DFT results

compound & space group & case & theory & remark & result & expt. \\
\hline
monoclinic NbWS$_{2}$Se$_{2}$ & No. 8 & phosphorus atom occupying a sulfur lattice site (site 3 of 4), 1 of 8 replaced & HSEsol & - & density of states within about 0.4 eV of the Fermi energy 0.274 states/eV per atom & - \\
Ba3Fe3Si2NbO14 & P321 & B substituting for Si, 1 in 4 & r2SCAN & not the ground state & unit cell dimension a 8.495 Å; lattice parameter c 5.236 Å; mean dopant–neighbour distance over the 4 closest atoms 1.501 Å; ΔV/V (per-atom volumes) -1.990 % & - \\
Mg5Rh6Cu & C2/m & Pd substituting for Rh (next to 2 Cu, 6 Mg and 6 Rh), 1 in 12 & HSE03 & - & density of states within about 0.4 eV of the Fermi energy 0.494 states/eV per atom & - \\
tetragonal LiYS$_{2}$ & No. 141 & (100) slab, 10.8 Å thick film & EV93 & - & computed smallest valence-to-conduction band gap at the same k-point 2.494 eV & - \\
orthorhombic Zr$_{2}$CrN$_{3}$ & No. 71 & (010) slab, 6.7 Å thick film & PET-OMat-S (machine-learned potential) & - & γ$_{surf}$ 0.97 J/m2 & - \\
La2Ni9Si & Cmmm & Gd substituting for La, 1 in 6 & r2SCAN & - & density of states within about 0.4 eV of the Fermi energy 0.783 states/eV per atom; spin polarization near the Fermi level -24.66 %; total spin magnetic moment of the cell 11.19 μ_B; maximum spin magnetic moment on a single atom 7.019 μ_B & - \\
cubic HgSnBi$_{2}$ & No. 225 & (110) slab, 5.4 Å thick film & r2SCAN+SOC & doubtful & vacuum work function 4.06 eV & - \\
orthorhombic FeNiB & No. 62 & carbon atom occupying a boron lattice site, 1 of 8 replaced & HSE06 & - & energy of substitution 1.87 eV & - \\
rhombohedral InGa$_{4}$Al$_{3}$Sb$_{8}$ & No. 160 & lead atom occupying a gallium lattice site (site 4 of 4), 1 of 16 replaced & r2SCAN+rVV10 & - & energy of substitution 1.31 eV & - \\
cubic NaMoTl$_{2}$F$_{6}$ & No. 225 & tin atom occupying a thallium lattice site, 1 of 8 replaced & PBEsol & doubtful: the moment doesn't fit the electron count, so bands are partly filled on this k-mesh & total spin magnetic moment of the cell 12.03 μ_B; maximum spin magnetic moment on a single atom 1.879 μ_B & - \\
ferroelectric RDP (RbH$_{2}$PO$_{4}$) & - & neutral vacant rubidium site, 32 atoms per supercell, pure elements as reference & r2SCAN & - & E$_{form}$ 5.90 eV & - \\
tetragonal NbMoN & No. 129 & (100) slab, 12.3 Å thick film & HSE06 & - & density of states within about 0.2 eV of the Fermi energy 0.382 states/eV per atom & - \\
LaCuIrGe2 & I-4m2 & Pd substituting for Ir, 1 in 5 & AM05 & doubtful: it includes the strain energy of another functional's geometry & energy of substitution -0.63 eV & - \\
tetragonal CoPtNi$_{2}$Al$_{2}$ & No. 99 & (110) slab, 8.0 Å thick film & PBEsol & - & vacuum work function 4.92 eV & - \\
cubic K$_{2}$ZrTaO$_{6}$ & No. 225 & hafnium atom occupying a zirconium lattice site, 1 of 4 replaced & PBEsol & - & energy of substitution -0.20 eV & - \\
monoclinic Sn$_{5}$Ge$_{8}$C & No. 8 & silicon atom occupying a tin lattice site (site 5 of 5), 1 of 15 replaced & LDA & doubtful: it includes the strain energy of another functional's geometry & energy of substitution -0.24 eV & - \\
PdAu2 & R-3m & (10-11) surface, 13.5 Å film & r2SCAN & - & average nearest-neighbour interatomic distance 2.777 Å; film thickness measured between the outermost atomic centers 12.84 Å; shortest interatomic distance d$_{min}$ 2.704 Å & - \\
hexagonal Ta$_{3}$Ru$_{3}$GeSi$_{2}$ & No. 189 & - & N12 & - & formation energy from the elements -0.67 eV per atom & - \\
2H-CuAlO2 & P63/mmc & - & PBEsol & - & computed energy gap 1.97 eV & - \\
hexagonal Na$_{3}$Ba$_{3}$SbBi$_{2}$ & No. 189 & - & MACE-MPA-0 (machine-learned potential) & - & B$_{0}$ 23 GPa & - \\
hexagonal YAuO$_{2}$ & No. 194 & (10$\bar{1}$0) slab, 9.2 Å thick film & PBEsol & - & VBM depth below vacuum 5.39 eV & - \\
2H-CdI$_{2}$ & - & 2D slab, number of layers: 2 & LDA+SOC & - & conduction band minimum below the vacuum level 4.23 eV & - \\
Nb2MoRu & Fm-3m & - & r2SCAN+rVV10 & - & density of states within about 0.4 eV of the Fermi energy 0.443 states/eV per atom & - \\
rhombohedral Y$_{4}$PdZn$_{2}$Al & No. 166 & (10$\bar{1}$0) slab, 5.7 Å thick film & HSEsol & doubtful: it includes the strain energy of another functional's geometry & γ$_{surf}$ 1.33 J/m2 & - \\
trigonal In$_{4}$Ga$_{4}$SiP$_{5}$Sb$_{2}$ & No. 156 & two widely spaced dopants & PET-OMat-S+D3(BJ) (machine-learned potential) & - & defect pairing energy (negative when pairing is favourable) -0.398 eV & - \\
monoclinic HfTiZr$_{8}$In$_{2}$ & No. 12 & - & HSE06 & - & density of states within about 0.4 eV of the Fermi energy 0.894 states/eV per atom; alloy formation enthalpy from the Cmmm parent compounds HfZr$_{4}$In and TiZr$_{4}$In 2.539 meV per atom & - \\
tetragonal Y$_{4}$Rh$_{3}$Pt & No. 123 & neutral vacant rhodium site (site 1 of 3), simulation box of 32 atoms & PBEsol & - & density of states within about 0.4 eV of the Fermi energy 0.515 states/eV per atom & - \\
tetragonal GeS$_{2}$ & No. 122 & palladium atom occupying a germanium lattice site, 1 of 10 replaced & DD-RSH-CAM & doubtful & computed largest gap near E$_{F}$ 1.511 eV & undoped GeS2 (amorphous): optical gap = 3.07 eV \\
tetragonal LaCu$_{2}$BiO$_{2}$Se$_{2}$ & No. 99 & cadmium atom occupying a bismuth lattice site, 1 of 4 replaced & r2SCAN & - & energy of substitution 0.20 eV & - \\
tetragonal La$_{14}$YAl & No. 123 & neutral vacant lanthanum site (site 4 of 5), 32 atoms per supercell, pure elements as reference & SevenNet-l3i5 (machine-learned potential) & - & E$_{form}$ 0.61 eV & - \\
monoclinic HfNbV$_{2}$O$_{8}$ & No. 8 & chromium atom occupying a vanadium lattice site (6-fold site), 1 of 6 replaced & PBEsol & - & density of states within about 0.4 eV of the Fermi energy 0.205 states/eV per atom; spin polarization near the Fermi level 92.83 %; total spin magnetic moment of the cell 10 μ_B; maximum spin magnetic moment on a single atom 2.330 μ_B & - \\
cubic TiMo$_{3}$ & No. 225 & tantalum atom occupying a titanium lattice site, 1 of 8 replaced & MVS & - & density of states within about 0.4 eV of the Fermi energy 0.769 states/eV per atom & - \\